According to r2SCAN+rVV10, C-doped tetragonal (P42/nmc) Hf₀.₅Zr₀.₅O₂ with C on 1.56% of anion sites and charge-compensating O vacancies on 1.56% of O sites (zero external stress, random alloy modelled by one Hf₁₆Zr₁₆CO₆₂ SQS) has a mean Bader charge of Hf of 2.73 e, a mean Bader charge of Zr of 2.67 e, a mean Bader charge of O of -1.36 e and a mean Bader charge of C of -1.94 e.